First-principles data

formula & space group & method & ρ$_{calc}$ [g/cm3] & average distance from each atom to its closest neighbor [Å] & lattice constant a [Å] & b lattice parameter [Å] & lattice parameter c [Å] & lattice parameter β (conventional cell) [degrees] \\
\hline
W$_{3}$TaSi$_{5}$ & Cm, monoclinic & r²SCAN & 11.14 & 2.544 & 8.825 & 3.278 & 9.348 & 105.8 \\